Computed values

formula & symmetry & functional & remark & result \\
\hline
MnPdPtAl intermetallic & F$\bar{4}$3m, No. 216 & r²SCAN & - & elastic constant (C11) 178 GPa; elastic constant (C12) 170 GPa; elastic constant (C44) 89.1 GPa \\
Rb$_2$NiCl$_6$ (rubidium nickel chloride) & Fm$\bar{3}$m, No. 225 & r2SCAN+U+rVV10 & - & elastic constant (C11) 29.7 GPa; elastic constant (C12) 14.6 GPa; elastic constant (C44) 13.8 GPa \\
TaNi$_2$TeSe & Pnma, No. 62 & r2SCAN+rVV10 & - & elastic constant (C44) 11.4 GPa; elastic constant (C55) 13.2 GPa; elastic constant (C66) 62.6 GPa \\
Tl(NO$_3$)$_2$ & P1, No. 1 & r²SCAN & - & elastic constant (C11) 20.8 GPa; elastic constant (C12) 4.2 GPa; elastic constant (C13) 4.7 GPa; elastic constant (C22) 18.5 GPa; elastic constant (C23) 8.8 GPa; elastic constant (C33) 20.2 GPa \\
PZT 20/80 & Cmm2, No. 35 & r²SCAN & - & elastic constant (C44) 50.9 GPa; elastic constant (C55) 50.6 GPa; elastic constant (C66) 66.2 GPa \\
arsenic triselenide & P$\bar{1}$, No. 2 & r2SCAN+rVV10 & - & elastic constant (C45) 0.1 GPa; elastic constant (C46) -0.2 GPa; elastic constant (C56) -1.0 GPa \\
BaGeTe3 & No. 12 & r2SCAN+rVV10 & - & elastic constant (C46) 3.7 GPa \\
Zr$_3$Co$_2$Ge$_4$ (zirconium cobalt germanide) & C2/m, No. 12 & r²SCAN & - & elastic constant (C44) 71.8 GPa; elastic constant (C55) 74.9 GPa; elastic constant (C66) 98.5 GPa; elastic constant (C15) 3.9 GPa; elastic constant (C25) 11.7 GPa; elastic constant (C35) -24.1 GPa \\
Ti$_3$AlC (titanium aluminum carbide) & Cmcm, No. 63 & r²SCAN & - & elastic constant (C44) 108 GPa; elastic constant (C55) 111 GPa; elastic constant (C66) 123 GPa \\
Y$_4$MgIr intermetallic & F$\bar{4}$3m, No. 216 & r²SCAN & - & elastic constant (C11) 93.5 GPa; elastic constant (C12) 40.1 GPa; elastic constant (C44) 20.8 GPa \\
AgMnP2S6 & C2 & r2SCAN+rVV10 & elastically unstable & elastic constant (C46) -19.4 GPa \\
La8Ir5Pt & I-4 & r²SCAN & - & elastic constant (C16) -0.7 GPa \\
Na2FeU2(C2O4)6·4H2O & P-1 & r2SCAN+U & - & elastic constant (C45) -3.9 GPa; elastic constant (C46) -1.7 GPa; elastic constant (C56) -0.2 GPa \\
CuAu$_4$Ga intermetallic & Cmmm, No. 65 & r²SCAN & elastically unstable & elastic constant (C44) 47.2 GPa; elastic constant (C55) -1.4 GPa; elastic constant (C66) 47.5 GPa \\
TiIrO$_4$ (titanium iridium oxide) & Cmmm, No. 65 & r²SCAN & - & elastic constant (C44) 120 GPa; elastic constant (C55) 91.0 GPa; elastic constant (C66) 33.9 GPa \\
Sr$_2$MnNbO$_6$ (strontium manganese niobium oxide) & I4/m, No. 87 & r2SCAN+U & - & elastic constant (C11) 293 GPa; elastic constant (C12) 94.5 GPa; elastic constant (C13) 105 GPa; elastic constant (C33) 224 GPa; elastic constant (C44) 69.7 GPa; elastic constant (C66) 97.9 GPa \\
CoNiCu & P4/nmm & r²SCAN & - & elastic constant (C11) 339 GPa; elastic constant (C12) 97.4 GPa; elastic constant (C13) 167 GPa; elastic constant (C33) 259 GPa; elastic constant (C44) 128 GPa; elastic constant (C66) 49.7 GPa \\
ErCoSn intermetallic & Pnma, No. 62 & r²SCAN & - & elastic constant (C44) 57.7 GPa; elastic constant (C55) 56.5 GPa; elastic constant (C66) 56.2 GPa \\
Pt4Cu3 & R3 & r²SCAN & - & elastic constant (C15) 16.5 GPa \\
CaLaPd$_5$As$_2$ (calcium lanthanum palladium arsenide) & P4/mmm, No. 123 & r²SCAN & - & elastic constant (C11) 152 GPa; elastic constant (C12) 64.2 GPa; elastic constant (C13) 97.0 GPa; elastic constant (C33) 142 GPa; elastic constant (C44) 43.3 GPa; elastic constant (C66) 29.7 GPa \\
Sr$_2$PN$_3$ & Cmcm, No. 63 & r²SCAN & - & elastic constant (C11) 188 GPa; elastic constant (C12) 80.9 GPa; elastic constant (C13) 49.6 GPa; elastic constant (C22) 166 GPa; elastic constant (C23) 53.4 GPa; elastic constant (C33) 279 GPa \\
FePd$_2$ intermetallic & I4/mmm, No. 139 & r²SCAN & - & elastic constant (C11) 211 GPa; elastic constant (C12) 128 GPa; elastic constant (C13) 169 GPa; elastic constant (C33) 193 GPa; elastic constant (C44) 85.7 GPa; elastic constant (C66) 63.7 GPa \\
MgMnGe$_2$O$_6$ & C2/c, No. 15 & r2SCAN+U & - & elastic constant (C11) 208 GPa; elastic constant (C12) 83.2 GPa; elastic constant (C13) 76.9 GPa; elastic constant (C22) 172 GPa; elastic constant (C23) 91.6 GPa; elastic constant (C33) 244 GPa \\
Cu3ZnW4O16 & P1 & r²SCAN & - & elastic constant (C24) -14.5 GPa; elastic constant (C25) -24.2 GPa; elastic constant (C26) -44.5 GPa; elastic constant (C34) -26.5 GPa; elastic constant (C35) -39.2 GPa; elastic constant (C36) -15.5 GPa \\